Simulation summary

Compound, Space group, Method, Result
LaIBr2, Cmcm, r²SCAN+rVV10, Vzz(La) 6.14 ×10²¹ V/m²; ηQ(La) 0.95; absolute value of the nuclear quadrupole coupling constant of lanthanum 30.6 MHz; highest La NQR frequency 5.92 MHz; Vzz(I) -24.2 ×10²¹ V/m²; ηQ(I) 0.38
Ga4BeRh5, P4/mmm, DFT (r2SCAN), Vzz(Be) 0.06 ×10²¹ V/m²; ηQ(Be) 0.00; absolute value of the nuclear quadrupole coupling constant of beryllium 0.076 MHz; highest Be NQR frequency 0.038 MHz
Au3AgCs4, Pmm2, DFT (r2SCAN), Vzz(Ag) 8.88 ×10²¹ V/m²; ηQ(Ag) 0.75
GaZnHf, C2/m, DFT (r2SCAN), Vzz(Hf) -18.0 ×10²¹ V/m²; ηQ(Hf) 0.09; absolute value of the nuclear quadrupole coupling constant of hafnium 1468 MHz; highest Hf NQR frequency 314 MHz; Vzz(Zn) 2.65 ×10²¹ V/m²; ηQ(Zn) 0.54